First-principles data

Within Boltzmann equation in r2SCAN, with Ga's mass set to 300, La3GaTe2 in Fddd (temperature: 300, mass of: Ga, mass: 300.0) (remark: without scattering by electrons; metallic, and in good metals electrons carry most of the heat; the lattice part leaves out scattering by electrons, so may be too high) is found to have a b-axis lattice thermal conductivity at room temperature (BTE, r2SCAN) with the atomic mass of one element changed of 4.38 W m⁻¹ K⁻¹ and a phonon thermal conductivity in the c direction at room temperature from the BTE with r2SCAN force constants and one element assigned a different mass of 3.11 W m⁻¹ K⁻¹.

Within Boltzmann equation in r2SCAN, with Li's mass set to 28, LiY$_{2}$AlO in No. 123 (temperature: 300, mass of: Li, mass: 28.0) (remark: without scattering by electrons; metallic, and in good metals electrons carry most of the heat; the lattice part leaves out scattering by electrons, so may be too high) is found to have a b-axis lattice thermal conductivity at room temperature (BTE, r2SCAN) with the atomic mass of one element changed of 8.64 W m⁻¹ K⁻¹ and a phonon thermal conductivity in the c direction at room temperature from the BTE with r2SCAN force constants and one element assigned a different mass of 7.07 W m⁻¹ K⁻¹.

Within Boltzmann equation in r2SCAN, with Ga's mass set to 114.8, Ti$_{4}$GaAlN$_{2}$ in No. 187 (temperature: 300, mass of: Ga, mass: 114.8) (remark: without scattering by electrons; metallic, and in good metals electrons carry most of the heat; the lattice part leaves out scattering by electrons, so may be too high) is found to have a b-axis lattice thermal conductivity at room temperature (BTE, r2SCAN) with the atomic mass of one element changed of 22.67 W m⁻¹ K⁻¹ and a phonon thermal conductivity in the c direction at room temperature from the BTE with r2SCAN force constants and one element assigned a different mass of 7.37 W m⁻¹ K⁻¹.

Within Boltzmann equation in r2SCAN, with Eu's mass set to 61.7, Li$_{2}$EuGeS$_{4}$ in No. 121 (temperature: 300, mass of: Eu, mass: 61.7) (remark: without scattering by spins) is found to have a b-axis lattice thermal conductivity at room temperature (BTE, r2SCAN) with the atomic mass of one element changed of 4.02 W m⁻¹ K⁻¹ and a phonon thermal conductivity in the c direction at room temperature from the BTE with r2SCAN force constants and one element assigned a different mass of 3.12 W m⁻¹ K⁻¹.

Hg$_{3}$CdTe$_{4}$ in No. 215 (temperature: 300, mass of: Hg, mass: 112.4) was studied in Boltzmann equation in r2SCAN, with Hg's mass set to 112.4 (remark: without scattering by electrons), where its b-axis lattice thermal conductivity at room temperature (BTE, r2SCAN) with the atomic mass of one element changed equals 1.12 W m⁻¹ K⁻¹ and its phonon thermal conductivity in the c direction at room temperature from the BTE with r2SCAN force constants and one element assigned a different mass equals 1.12 W m⁻¹ K⁻¹.

Cd$_{4}$MnTe$_{5}$ in No. 82 (temperature: 300, grain: 50, mass of: Mn, mass: 112.4) was studied in Boltzmann equation in r2SCAN, with Mn's mass set to 112.4 (remark: without scattering by spins), where its b-axis lattice thermal conductivity at room temperature (BTE, r2SCAN) with the atomic mass of one element changed equals 5.38 W m⁻¹ K⁻¹, its phonon thermal conductivity in the c direction at room temperature from the BTE with r2SCAN force constants and one element assigned a different mass equals 5.02 W m⁻¹ K⁻¹ and its average lattice thermal conductivity at room temperature for a grain size of 50 nm (BTE, r2SCAN, atomic mass of one element modified) equals 1.69 W m⁻¹ K⁻¹.

Pd2InO4 in I41/a (temperature: 300, mass of: In, mass: 40.0) was studied in Boltzmann equation in r2SCAN, with In's mass set to 40 (remark: without scattering by electrons; metallic, and in good metals electrons carry most of the heat; the lattice part leaves out scattering by electrons, so may be too high), where its b-axis lattice thermal conductivity at room temperature (BTE, r2SCAN) with the atomic mass of one element changed equals 9.54 W m⁻¹ K⁻¹ and its phonon thermal conductivity in the c direction at room temperature from the BTE with r2SCAN force constants and one element assigned a different mass equals 6.03 W m⁻¹ K⁻¹.

Within Boltzmann equation in r2SCAN, with Y's mass set to 18, Y$_{3}$GaTe$_{2}$ in No. 12 (temperature: 300, grain: 20, mass of: Y, mass: 18.0) (remark: without scattering by electrons; metallic, and in good metals electrons carry most of the heat; the lattice part leaves out scattering by electrons, so may be too high) is found to have a b-axis lattice thermal conductivity at room temperature (BTE, r2SCAN) with the atomic mass of one element changed of 10.17 W m⁻¹ K⁻¹, a phonon thermal conductivity in the c direction at room temperature from the BTE with r2SCAN force constants and one element assigned a different mass of 11.42 W m⁻¹ K⁻¹ and an average lattice thermal conductivity at room temperature for a grain size of 20 nm (BTE, r2SCAN, atomic mass of one element modified) of 2.84 W m⁻¹ K⁻¹.